Computed values

Calculations on A-type Eu2O3 (P-3m1) with DFT (r2SCAN) yield an energy above the hull (EAH) of 26 meV atom⁻¹, an atomization energy per atom of 5.69 eV atom⁻¹ and a mass density of 8.15 g/cm³. Experiment gives Eu2O3 (body-centred cubic, Ia-3) a density of 7.42 g/cm³. Experiment gives Eu2O3 (monoclinic, C2/m) a cohesive energy of 5.69 eV per atom (atomization enthalpy at 298 K, thermochemical cycle).

With DFT (r2SCAN), we obtain for Ca4AuInPb2 (R-3m) an avg. Bader vol. (Ca) of 15.2 Å3, an avg. Bader vol. (Au) of 37.8 Å3, an avg. Bader vol. (In) of 36.5 Å3 and an avg. Bader vol. (Pb) of 43.9 Å3.

Calculations on ordered Sr₀.₅Ca₀.₅B₆ (Fm3̄m) with DFT (r2SCAN) yield an avg. Bader vol. (Sr) of 16.5 Å3, an avg. Bader vol. (Ca) of 13.3 Å3 and an avg. Bader vol. (B) of 9.5 Å3.

With r2SCAN+rVV10, we obtain for C₂H₃N₃O₄SZn (P1̄) an energy above the hull (EAH) of 162 meV atom⁻¹, an atomization energy per atom of 4.51 eV atom⁻¹ and a mass density of 2.62 g/cm³.